monoclinic LaScSi2O7 in C2, monoclinic; MACE-MPA-0 (machine-learned potential); shear modulus (VRH average): 57.02 GPa; Hill-averaged Young's modulus: 149.6 GPa; Poisson's ratio (Voigt–Reuss–Hill average): 0.312
4H-lead(II) iodide in P6_3mc, hexagonal, sheet, 1 layer; DFT (LDA); E_vac − E_CBM: 4.19 eV
normal spinel zinc orthostannate, neutral Va_{Sn} center, 28-atom cell; DFT (PBE); average outward displacement of the defect's nearest neighbors: 0.240 Å; largest displacement magnitude among host-lattice atoms: 0.247 Å
hexagonal MoSiC2 in P6_3mc, hexagonal, neutral Va_{Si} center, 32-atom cell; DFT (PBE); DOS within ~0.4 eV of EF: 0.399 states/eV per atom
hexagonal germania; DFT (PBEsol); a: 4.990 Å; unit cell dimension c: 5.692 Å; vs measured: a = 4.972, c = 5.684 Å (trigonal, C8 type)
Ga2AlAsSb2 in Imm2; LAK; calculated band gap: 0.88 eV
trigonal Sr3ZrNb2O9 in P-3m1, trigonal; SevenNet-l3i5 (machine-learned potential); atomic volume: 14.0 A^3/atom
cubic Hf2Mn in Fd-3m, cubic, neutral Va_{Hf} center (6-fold site), 24-atom cell, Hf-rich; PET-OMat-S (machine-learned potential); E_form: 2.51 eV
monoclinic GaAl3B2As5P in Cm, monoclinic; r²SCAN+rVV10 (remark: doubtful: it includes the strain energy of another functional's geometry); formation enthalpy: -0.25 eV atom⁻¹
Mo3TlTe3 in P63/m, Zn substituting for Tl, 1 in 4; TPSS (remark: doubtful: it includes the strain energy of another functional's geometry); substitution energy E_sub: 1.08 eV
CoPd in P-6m2; DFT (PBEsol); atomic volume: 12.8 A^3/atom
orthorhombic TiMoSi4 in F222, orthorhombic; DFT (PBEsol); DOS within ~0.2 eV of EF: 0.358 states/eV per atom